Simulation summary

Within r2SCAN+D4, rhombohedral PtTe in No. 166 is found to have a barrier to sliding of 11.82 meV/Å² and a barrier to sliding, at the harder gap if there are two of 11.82 meV/Å².
2H-molybdenum(IV) selenide was studied in r2SCAN+rVV10, where its barrier to sliding equals 2.75 meV/Å² and its barrier to sliding, at the harder gap if there are two equals 2.75 meV/Å².